Calculated properties

| Formula | Case | Method | Remark | N_contacts/A for H(film)–W(electrode) [per nm²] | min. contact length (film H to electrode W) [Å] | Average length of interfacial contacts between H atoms of the film and W atoms of the electrode [Å] | N_contacts/A for O(film)–W(electrode) [per nm²] | min. contact length (film O to electrode W) [Å] | Average length of interfacial contacts between O atoms of the film and W atoms of the electrode [Å] |
|---|---|---|---|---|---|---|---|---|---|
| short-circuited W(110)/Pca2_1-Hf₀.₅Zr₀.₅O₂(001)/W(110) heterostructure | 8 cation planes thick, ordered alloy, bcc W strained to fit the film, abrupt single-domain model, polarization counted from cubic fluorite, with 1/2 O added and 1/2 H added for each outermost cation at its top interface, polarized away from the top interface, at the interface that the polarization points away from | r2SCAN+rVV10 | not checked against measurements | 8.8 | 1.81 | 1.93 | 24.0 | 1.98 | 2.14 |